Computed values

compound; symmetry; system; functional; remark; formation energy per atom [eV/atom]
Ca2AuInO4; P4/mmm; -; LDA; doubtful: it includes the strain energy of another functional's geometry; -1.85
CoAg; P-6m2; FM; SCAN; -; 0.40
AgTaO3; Cmcm; -; PBEsol; -; -1.90
Zn5S3SeTe; Imm2; -; PBE; -; -0.68
HfTiNb2Si4; Pm; -; PBEsol; -; -0.76
InGa2BP4; P3m1; -; MACE-MPA-0 (machine-learned potential); -; -0.09
WReS4; P-6m2; -; PBE+D3(BJ); -; -0.65
Sr2ZrTiO6; P4/mmm; -; PBE; -; -3.20